Simulation summary

CdSc<sub>4</sub>C<sub>2</sub>S (P-6m2, #187), in the unit cell of MgSc<sub>4</sub>C<sub>2</sub>S
functional: DFT (PBEsol)
phonon resistivity ρ<sub>ph</sub> perpendicular to c at T = 300 K: 64.88 uOhm cm
λ<sub>ep</sub>: 0.614
electron mean free path at 300 K: 3.021 nm

Cu<sub>3</sub>Al<sub>3</sub>SeS<sub>5</sub> (P31m, #157)
functional: DFT (PBEsol)
remark: without LO-TO splitting
highest-frequency Γ mode without LO–TO splitting: 498 cm-1

Sc<sub>3</sub>RuAg<sub>2</sub> (P4/mmm, #123)
functional: vdW-DF2
electronic DOS in a window of about ±0.2 eV centered on the Fermi energy: 0.828 states/eV per atom

Rb2SeF4Br2 (I4/mmm)
functional: DFT (PBEsol)
arithmetic mean of the Voigt and Reuss shear moduli: 4.41 GPa
modulus of elasticity (Hill average): 12.05 GPa
elastic stiffness c11: 25.81 GPa
elastic stiffness c12: 8.43 GPa
elastic stiffness c13: 11.05 GPa

ordered Sn<sub>0.5</sub>Ge<sub>0.125</sub>Si<sub>0.375</sub> (R3m, #160), +2.25% shear, axes [1-100] and [0001]
functional: GFN1-xTB (tight binding)
energy difference ΔE with respect to the unstrained lattice: 0.662 meV atom⁻¹
τ<sub>shear</sub>: 0.332 GPa

ScZrN (P-6m2, #187), (11-20) biaxial strain, ε = -0.75%
functional: PET-MAD-S 1.6 (machine-learned potential)
energy difference ΔE with respect to the unstrained lattice: 1.577 meV atom⁻¹
mean in-plane normal stress in the tension-positive convention: -2.083 GPa

ordered Hf<sub>0.25</sub>Zr<sub>0.75</sub>S<sub>0.25</sub>Se<sub>1.75</sub> (P3m1, #156)
functional: rVV10
computed lowest direct band-gap energy E<sub>dir</sub>: 0.871 eV

Ag<sub>2</sub>CdPbS<sub>2</sub>Se<sub>2</sub> (Fmm2, #42), +1.2% shear, axes [100] and [010]
functional: HSE12+SOC
remark: doubtful
computed lowest direct band-gap energy E<sub>dir</sub>: 0.526 eV